r2SCAN meta-GGA predicts that a Ga atom (bonded to 4 O; 3.51 Å from the defect) at an O vacancy with one H 2.3 Å away (charge -1; as H on metal; the missing O was bonded to 2 In and 2 Zn; the metals nearest to the vacant site are Zn at 1.6 Å, In at 1.8 Å, Zn at 1.9 Å, In at 2.3 Å and Ga at 3.4 Å) in melt-quenched amorphous InGaZnO4 (quench rate 270 K/ps) (remark: such values missed their lab check; a learned potential made the glass; it may ionize in a larger cell; metals trap two of the electrons, and in HSE06 such forms are almost never as stable as charge +1; the sign means little, as η is near 1) has a NQCC C_Q for Ga-71 of 7.7 MHz and a η (EFG) of 0.99.
ωB97M-V//r2SCAN+rVV10 gives the reaction O-H* + O-VOCl2* → (O)2VOCl* + HCl (later ligand exchange; following O-H* + VOCl3 → O-VOCl2* + HCl; the grafted V is bonded to one O of the surface) on OH-covered a-SiO2 with 4.1 OH nm⁻² (surface cell area 1.45 nm²) (remark: r2SCAN+rVV10 missed its lab check on barriers; one patch of a glass that a learned potential made) a barrier height with respect to the start of the path of 0.83 eV, an energy barrier of the reverse surface reaction, from adsorbed products of 0.44 eV and an overall reaction barrier, maximum energy rise from any state to a subsequent state, including product desorption of 0.83 eV.
r2SCAN meta-GGA gives an O atom (bonded to 1 In, 1 Ga and 1 Zn; 3.66 Å from the defect) at an O vacancy holding one H (charge -1; as H on metal; the missing O was bonded to 3 In; nearest metals In at 1.9 Å, In at 2.0 Å, In at 2.4 Å, In at 3.0 Å and Ga at 3.5 Å) in amorphous 3:2:1 indium-gallium-zinc oxide (remark: not checked against measurements; a learned potential made the glass; metals trap two of the electrons, and in HSE06 such forms are almost never as stable as charge +1; without the cell's charged background, about 0.2 eV higher per unit of positive charge; with the core hole its sign may differ) an initial-state O 1s core-level shift (CLS) from the mean O binding energy in the defect-free film of -0.36 eV and an initial-state O 1s core-level binding energy shift relative to the same atom in the defect-free structure of -0.25 eV.
r2SCAN+rVV10 predicts that the etch step H2O2(g) → H2O (near the surface, with no covalent bond to it) + O (on a further Si and a further Si), with the surface's Si-Si parted (the first reaction of H2O2 near the Si-Ge back bond of (*Ge)2(*GeH)SiH) on Si0.5Ge0.5(100)-(2×1):H (one H per dimer atom) (near the site: one Ge that starts bonded to Si at 2.39, Si at 2.40, Si at 2.44 and Ge at 2.45 Å, 1.22 nm² cell) (remark: this method missed its lab check on barriers; another bond may react more easily; one random arrangement of the alloy) has a forward barrier from the adsorbed state of 0.70 eV, a ΔE‡ measured from the separated reactants of 0.39 eV, a back-reaction barrier of 5.40 eV and an overall energy barrier (largest rise from any state to a later one) of 0.70 eV.
r2SCAN+rVV10 predicts that initially bare In0.5Ga0.5As(110), after adsorbing 1.4 Cl per nm² (1.46 nm² cell) (remark: a rebuilt layer, which a real surface needn't reach; the alloy is an ordered stand-in) has a mean Bader charge before modification of surface Ga bonded to 1 Cl of the added atoms of 0.70 e, a mean Bader charge of surface Ga bonded to 1 added Cl, after modification of 0.93 e, an average backbond length to As before the modification for surface Ga bound to 1 of the added Cl (intact backbonds only) of 2.453 angstrom and an average length of the unbroken Ga–As back bonds after surface modification, for surface Ga atoms with 1 added Cl attached of 2.497 angstrom.
LAK on r2SCAN geometries gives an O atom (bonded to 1 In and 3 Zn at 1.94 to 2.15 Å) in amorphous In-Zn oxide (In:Zn = 1:2) (defect-free, quenched sample 3) (remark: such values missed their lab check; a learned potential made the glass) a nuclear quadrupole coupling constant C_Q of ¹⁷O of -2.18 MHz.
DFT (PBEsol) gives HfO2 in the polar orthorhombic Pca2_1 structure with S substituted on 3.12% of the anion sites (zero stress, Hf32O62S2 supercell, single domain, axis 1 ∥ long axis, axis 3 ∥ P (fluorite reference)) (remark: not checked against measurements) a C11 of 384 GPa, a C22 of 367 GPa, a C33 of 353 GPa, a C23 of 128 GPa, a C13 of 115 GPa and a C12 of 160 GPa.
DD-r2SCAN gives Si on Hf's site next to a vacancy of O in HfZrO4 (Pc) (on the O site with 2 Hf + 1 Zr neighbours at a mean 2.11 Å, net spin 0 μB at charge +2 and 1 μB at charge +1) (remark: one charge is never the lowest (negative U); such values missed their lab check) a Franck–Condon shift d_FC in charge state +2, from the geometry of charge state +1 of 1.30 eV, a Huang-Rhys parameter for charge state +2, from the relaxed geometry of charge state +1 of 43, an effective phonon frequency ħΩ for charge state +2 in the +2/+1 configuration coordinate diagram of 25 meV, a Franck–Condon shift d_FC in charge state +1, from the geometry of charge state +2 of 1.23 eV, a Huang-Rhys parameter for charge state +1, from the relaxed geometry of charge state +2 of 40 and an effective phonon frequency ħΩ for charge state +1 in the +2/+1 configuration coordinate diagram of 26 meV.
PBEsol on r2SCAN geometries predicts that W migration by the vacancy mechanism in MoC (P-6m2) (on Mo's site, paired with a vacancy of Mo) (remark: not checked against measurements; activation energies built on it missed their lab check) has a barrier to migration parallel to the (001) plane of 3.52 eV, an upper-bound activation energy for migration in three dimensions of 3.56 eV and an E_saddle,max (solute hops) − E_min (solute–vacancy pair) of 3.52 eV.
DFT (PBEsol) predicts that Mn at an interstitial site in rhombohedral LaAlO3 (at the lowest point of the migration energy curve) (remark: rough, as the host's stress is far from linear; a rival form or path lies close; the supercell may bias an open shell's anisotropy; not checked against measurements) has a minimum principal component of the elastic dipole tensor for q = 0 (positive = expansive) of 8.9 eV, an intermediate eigenvalue of the elastic dipole tensor in charge state 0 (positive for lattice expansion) of 15.6 eV and a maximum eigenvalue of the elastic dipole tensor P_ij for q = 0 (positive = expansive) of 22.1 eV.
r2SCAN meta-GGA gives a Zr–vacancy defect pair (Zr_Y–V_O) in cubic Y2O3 (Ia-3) (ground-state configuration in each charge state) (remark: not checked against measurements) a P_min (q = +1, E_F at VBM), lowest principal value of the elastic dipole tensor P_ij (P > 0 for expansion) of -6.6 eV, a P_2 (principal elastic dipole components ordered P_1 ≤ P_2 ≤ P_3, positive = expansive), q = +1, E_F = E_VBM of -5.1 eV and a largest principal value of the elastic dipole tensor in charge state +1 with the Fermi level at the VBM (positive for lattice expansion) of -3.5 eV.
PBE0-D3(BJ)//ωB97X-D3(BJ) predicts that the gas-phase reaction Mo(N(CH3)2)4 + Si(OH)(NH2)3 → Mo(OSi(NH2)3)(N(CH3)2)3 + HN(CH3)2 (second reactant: a molecular model of a silanol on nitride; surface modeled: silicon nitride) (remark: not checked against measurements) has an enthalpy of the singlet transition state relative to the separated reactants at 298 K of -11.9 kJ/mol.
r2SCAN ΔSCF on HSE06 geometries gives a Si atom (bonded to 1 O at 1.61 Å and 3 N at 1.69 to 1.82 Å; bonded to the added O; 2.3 Å into the amorphous Si3N4 from the interface) at interstitial O (charge -2; 2.6 Å into the amorphous Si3N4 from the interface) in a stack of SiO2/Si3N4 (remark: atoms' shifts narrowly missed their lab check; one small model of the interface; the frozen core made Si's shifts 12% too large in test molecules) a XPS binding-energy shift of Si 2p from the same atom's defect-free value of -1.42 eV.
r2SCAN ΔSCF on r2SCAN+rVV10 geometries gives an F atom (bonded to C; F-C 1.36 Å; one of 4 alike) of intact adsorbed hexafluorobutadiene on bare monoclinic HfO2(-111) (coverage 0.76 per nm²) (remark: its lab check passed, but had no case like this; at best metastable, as a reacted form is lower) a F 1s core ionization energy (relative to the vacuum level of the surface with no adsorbate, calibrated using one experimental peak) of 692.10 eV.
r2SCAN meta-GGA predicts that S at an interstitial site in wurtzite BeO (P6_3mc) (at the lowest point of the migration energy curve) (remark: a rival form or path lies close; not checked against measurements) has a relaxation volume in charge state +2 with the Fermi level at the valence band maximum of 20.6 Å3 and a trace of the relaxation volume tensor for q = +2, E_F at the CBM of 36.4 Å3.
LC-ωPBE-D3(BJ)/SMD//B3LYP-D4 predicts that the aqueous cleavage of the Si-O bond of Si(OH)3-OGe(OH)3 (a cluster model of SiGe's oxide) by HF2⁻ with NH4⁺ (3 further explicit waters, etchant at 1 mol/L, its parts already together, associative path) (remark: this method missed its lab check) has a ΔG of the reactant complex vs. separated reactants (25 °C) of 2.4 kJ/mol, a Gibbs energy of activation Δ‡G for TS1 measured from the isolated reactants (formation of the Si-F bond, 25 °C) of 47.4 kJ/mol, a Gibbs free energy of the first intermediate (adduct) relative to the separated reactants at 25 °C of 29.1 kJ/mol, a Gibbs free energy of the second intermediate (adduct) relative to the separated reactants at 25 °C of 36.9 kJ/mol and a Gibbs free energy of the product complex relative to the separated reactants at 25 °C of 7.0 kJ/mol.